Calculated properties

Q: What does MS1 give for wurtzite MgS?
A: The relative energy vs. the sphalerite-type polymorph is -8.01 meV per atom.

Task: estimate the rSCAN result for CoN (P6̄m2) (remark: doubtful: it includes the strain energy of another functional's geometry).
Answer: relative energy vs. the sphalerite-type polymorph 463.5 meV per atom